HSE run on Ti adsorbed on free-standing single-layer 2H-MoSe2 (remark: such sites, shapes and spins missed their lab check) finished: h_Ti above the outer atomic plane (q = +1) = 1.65 angstrom, Bader charge of the Ti atom in charge state +1 = 1.11 e, net spin polarization N_↑ − N_↓ in the 0 charge state = 0.0 Bohr magnetons, nearest-neighbor distance of the Ti atom (to Se) in the 0 charge state = 2.26 angstrom, Bader charge of the Ti atom in charge state 0 = 1.38 e
HSE run on an adatom of Ti on free-standing monolayer 1T-SnSe2 (remark: the same atoms are lower as another defect; such sites, shapes and spins missed their lab check) finished: h_Ti above the outer atomic plane (q = +1) = 0.50 angstrom, Bader charge of the Ti atom in charge state +1 = 1.54 e